Calculated properties

formula & symmetry & theory & result \\
\hline
bismuth telluride & C2/m & r2SCAN+rVV10 & average net Bader charge per Bi atom 0.71 e; average net Bader charge per Te atom -0.47 e \\
PtPdMnSc & Pmmm & r2SCAN & unsigned on-site spin magnetic moment (Mn, w/ SOC) 4.05 μB \\